| Crystal | Symmetry | Theory | Surface energy [J/m2] |
|---|---|---|---|
| BaCu(010) surface | Cmcm | r²SCAN+rVV10 | 0.31 |
| Zr6Ge2O(100) surface | P4/mnc | r²SCAN | 1.66 |